Simulation summary

r2SCAN gives GdAgO2 in P6_3/mmc a zz component of the O electric-field-gradient tensor in its principal axis system of 6.27 ×10²¹ V/m², an EFG asymmetry parameter η at the O site of 0.00, a magnitude of e²qQ/h at the O site of 3.88 MHz and a highest pure quadrupole resonance frequency of oxygen of 1.16 MHz.